Simulation summary

PBEsol predicts that a CuPt-ordered Ga$_{2}$PAs(11$\bar{2}$0) slab (11.8-Å-thick slab) has a surface energy γ of 0.76 J/m^2. rSCAN predicts that an indium(I) chloride(001) slab (Cmcm) (9.0-Å-thick slab) has a valence band maximum below the vacuum level of 5.45 eV.